Computed values

Rb2Pb4O7 (P-1), (001) surface, ending in 2 O over Pb2O, from the bulk band edges by r2SCAN => electron affinity 3.95 eV
orthorhombic bismuth metasilicate (Cmc2₁, No. 36), F atom occupying an O lattice site, site 8b at 0.25 0.49 0.22 by r2SCAN with HSE06 band edges => emission width at 300 K (hole capture at charge 0) 0.68 eV
LiVO₂(TeO₃) (P2₁2₁2₁, No. 19), N atom occupying an O lattice site, site 4a at 0.18 0.68 0.08, in the growth that favours it most by r2SCAN with HSE06 band edges => formation energy with Fermi level in mid gap 3.24 eV
m-hafnium oxide, S–N defect pair (S_O–Nᵢ) by HSE06 (remark: S_O–N_i(+3) can rearrange into a lower defect; S_O–N_i can rearrange into a lower defect; N_i can rearrange into a lower defect; a level of S_O–N_i may be missing) => binding energy (positive if they attract) (S_O(+2) + N_i(+1) → S_O–N_i(+3)) 0.92 eV
RbNaTiO₃(101) surface (C2/c, No. 15), O-terminated, with RbNaTiO beneath by r2SCAN => outer atoms move out from slab middle (O) 0.19 Å
inverse spinel MgGa2O4 (Imma), Si on Ga's site, site 4e at 0 0.25 0.63 by DD-RSH-CAM => transition level above valence band (+1/0) 6.09 eV, transition level below conduction band (+1/0) 0.04 eV
3R graphite (carbon), dilute Al dopant by r2SCAN+rVV10 (remark: it replaces C) => heat of solution from its element 5.88 eV, heat of solution at saturation 6.27 eV, change of volume 8.1 Å³ per solute atom, strongest binding with a neighbouring vacancy 7.68 eV
MgCdSn2As4 (I-4), Li on Mg's site by DD-RSH-CAM => transition level above valence band (0/-1) 0.02 eV, transition level below conduction band (0/-1) 0.93 eV
Ca₅P₃H(101̄1) surface (P6₃/mcm, No. 193), terminated by half a layer of Ca₂H, with P beneath, from the bulk band edges by HSE06 => electron affinity 1.89 eV
Zn₂TeS (Cm, No. 8), Li atom occupying a Zn lattice site, site 2a at 0.74 0 0.2, in the growth that favours it most by r2SCAN with HSE06 band edges => formation energy with Fermi level at valence band top (charge 0) 0.70 eV, formation energy with Fermi level at valence band top (charge -1) 0.74 eV
Pa₃Rh₃Sb₄ (I4̄3d, No. 220), H interstitial defect, in the growth that favours it most by r2SCAN with HSE06 band edges => formation energy with Fermi level at valence band top (charge +1) 0.67 eV, formation energy with Fermi level at valence band top (charge 0) 1.29 eV, formation energy with Fermi level at valence band top (charge -1) 2.46 eV
CdZn₃Se₄ (Amm2, No. 38), In atom occupying a Cd lattice site, in the growth that favours it most by r2SCAN+rVV10 with HSE06 band edges => formation energy with Fermi level in mid gap -0.21 eV
Mg₅CdO₆ (C2/m, No. 12), native O interstitial by r2SCAN with HSE06 band edges (remark: further charges may be stable) => zero phonon line (hole capture at charge -1) 3.37 eV, relaxation energy (hole capture at charge -1) 2.28 eV, mean phonon energy (hole capture at charge -1) 44 meV, lower bound on the Huang Rhys factor (hole capture at charge -1) 52.0, classical barrier to nonradiative capture (hole capture at charge -1) 0.13 eV, emission peak if radiative (hole capture at charge -1) 1.09 eV
RbSb₂ (C2/m, No. 12), Te atom occupying a Sb lattice site, site 4i at 0.43 0 0.18, in the growth that favours it most by r2SCAN+rVV10 with HSE06 band edges => formation energy with Fermi level in mid gap 1.10 eV
N-melilite (Y₂Si₃O₃N₄), neutral N vacancy defect, N-rich by r2SCAN => defect formation energy 4.93 eV
SrCa₂Te₃ (Immm, No. 71), Ni atom occupying a Ca lattice site, in the growth that favours it most by r2SCAN+rVV10 with HSE06 band edges => formation energy with Fermi level at valence band top (charge +3) 2.55 eV, formation energy with Fermi level at valence band top (charge +2) 1.93 eV, formation energy with Fermi level at valence band top (charge +1) 1.76 eV, formation energy with Fermi level at valence band top (charge 0) 1.76 eV, formation energy with Fermi level at valence band top (charge -1) 2.85 eV, formation energy with Fermi level at valence band top (charge -2) 5.01 eV
monoclinic zirconia (P2₁/c, No. 14), Si–F defect pair (Si_Zr–Fᵢ) by PBE0 (remark: some electrons of Si_Zr–F_i(-3) may be the host's own; Si_Zr–F_i can rearrange into a lower defect) => transition level above valence band (-1/-3) 5.57 eV
monoclinic indium monoselenide, Sb atom occupying a Se lattice site by HSE06 => transition level above valence band (+3/+1) 0.12 eV, transition level below conduction band (+3/+1) 1.45 eV, transition level above valence band (+1/-1) 0.42 eV, transition level below conduction band (+1/-1) 1.16 eV
ferroelectric lithium niobate(101̄1) surface, terminated by half a layer of O, with O and Nb beneath and, on the other side, terminated by half a layer of O, with Li beneath by r2SCAN => mean surface energy 1.38 J/m², mean tensile surface stress averaged over directions -1.0 N/m
CaAu₂Ge₂(101) surface (I4/mmm, No. 139), terminated by half a layer of Ca, with Au beneath by r2SCAN => surface energy 0.72 J/m2
La₂SnO₅(001) surface (Pnma, No. 62), O-terminated, with O and Sn beneath by r2SCAN => surface energy 1.23 J/m2
Hf₃ZrO₈ (P1, No. 1), Al atom occupying a Hf lattice site, site 1a at 0 0 0, in the growth that favours it most by r2SCAN with HSE06 band edges (remark: further charges may be stable) => formation energy with Fermi level in mid gap 0.98 eV
Na8Ga2O7 (P21/c), N on O's site, site 4e at 0.4 0.7 0.72 by r2SCAN with HSE06 band edges => emission width at 300 K (hole capture at charge -1) 0.61 eV
beta-Si3N4 (P63/m), Si on N's site next to interstitial O by HSE06 (remark: Si_N–O_i(+1) can rearrange into a lower defect; the host may rearrange around Si_N–O_i(+1); Si_N–O_i can rearrange into a lower defect) => net spin moment (charge +1) 0 μB